At the r2SCAN+rVV10 level, a parallel bilayer of WSi<sub>2</sub>N<sub>4</sub> midway between AbBcBbA BcCaCcB and AbBcBbA CaAbAaC stacking (out-of-plane pressure of 4 GPa, stacking labeled bottom to top, anions in uppercase) (remark: not checked against measurements) shows an energy (enthalpy) relative to AbBcBbA BcCaCcB stacking of 26.23 meV per unit cell and a vertical distance between the nearest atomic planes of adjacent layers of 2.808 Å.